Formula & Case & Method & Remark & Optical band gap widening of the undoped host with the same number of electrons in the rigid-band model [eV] & Optical effective mass m*_opt from rigidly filling the undoped host's conduction band with as many electrons [m0] & Unscreened plasma frequency ħω_p (rigid-band model of the undoped host, same electron density) [eV] \\
\hline
β-Ga₂O₃ (space group C2/m) doped with 3.2×10²¹ cm⁻³ F (5.56% substitution on the O sublattice) & periodic supercell, dopant charge state q = 0, site next to 3 Ga (1 on tetrahedral sites), undoped r2SCAN cell parameters, site point group m, SOC not included & DFT-r2SCAN & the same calculation in HSE06 missed its lab check; another form is close in energy, and other methods may prefer it & 1.910 & 0.593 & 2.72 \\
Sb-doped Ge (Fd-3m, 8.1×10²⁰ cm⁻³, 1.85 at.% substitutional Sb) & neutral dopants arranged periodically, fixed undoped r2SCAN cell, without spin-orbit interaction, Ec evaluated at L & DFT-r2SCAN & the same calculation in HSE06 missed its lab check & 0.525 & 0.176 & 2.52 \\